[r2SCAN] RuPdP6 (space group C2/m, #12): volume = 16 Å³/atom
[r2SCAN+rVV10 with independent particles and HSE06's gap] YOBr3 (space group P21): electronic permittivity by independent particles = 4.70, Abbe number = 9.0, spread of the onset of absorption between polarisations = 0.38 eV, limiting solar efficiency of a film 500 nm thick = 3.4 %, absorption coefficient at 589 nm = 0.00 per μm
[r2SCAN] LiCu2Si (space group Fm-3m, #225): phonon-limited resistivity at 300 K along the best direction in r2SCAN = 5.39 μΩ cm, ratio of the highest to the lowest resistivity by direction in r2SCAN = 1, phonon-limited resistivity at 77 K by Ziman's formula in r2SCAN = 0.76 μΩ cm, rise of the phonon-limited resistivity with temperature at 300 K = 0.38 % per K, Drude lifetime of the electrons at 300 K in r2SCAN = 15.1 fs, plasma energy in r2SCAN = 7.76 eV
[r2SCAN] LiNbAl2 (space group I4/mmm, #139): density = 3.97 g/cm³, energy above competing phases = 255 meV/atom, cohesive energy = 3.88 eV/atom, states at Fermi level = 0.54 per eV per atom
[r2SCAN+rVV10, from the Fermi surface] Ba3RhN3 (space group P63/m, #176): mean plasma frequency = 1.86 eV
[HSE06] TiO(SeO4) (space group Cc, #9): computed band gap = 4.4 eV
[PET-MAD, anharmonic (SCPH), at 300 K, on a structure that the potential relaxed and DFT didn't] BeZn2P2 (space group P42/nmc, #137), temperature: 300: volume at 300 K by SCPH in a learned potential = 16.35 Å³ per atom
[r2SCAN] Mg2Ir3Ge (space group P4/mmm): density = 13.39 g/cm³, energy above competing phases = 90 meV/atom, cohesive energy = 5.13 eV/atom, states at Fermi level = 0.25 per eV per atom
[isotropic Eliashberg theory in PBEsol] LaCuSi3 (space group I4mm, #107): superconducting temperature by isotropic Eliashberg theory = 2.3 K
[r2SCAN] Cs3InF6 (space group Fm-3m): net moment = 0.0 μB/atom
[r2SCAN+rVV10] Ba3BiN (space group R3m, #160): density = 6.30 g/cm³, cohesive energy = 3.84 eV/atom
[r2SCAN] TlSc2Ga3O9 (space group P63cm, #185): shear modulus = 73 GPa, Young's modulus = 193 GPa